| formula | space group | system | method | result |
|---|---|---|---|---|
| ordered Hf₂.₅Ti₀.₅ZrO | #139 | - | MACE-MPA-0 (machine-learned potential) | G_Hill 51.09 GPa; VRH Young's modulus 134.7 GPa; highest Gamma-point phonon wavenumber of the calculated cell 400.8 cm-1; E_mix (ref. Hf₃ZrO and Ti₃ZrO, both Pm3̄m) 10.17 meV atom⁻¹; Hill-averaged Poisson ratio 0.318; polycrystalline longitudinal elastic wave velocity vl 4.198 km/s |
| CuAg₃Pd₁₂ | #123 | V_Pd⁰ (site 2 of 5), pure-element reservoirs, 32-atom supercell | PBEsol | defect formation energy 1.3 eV |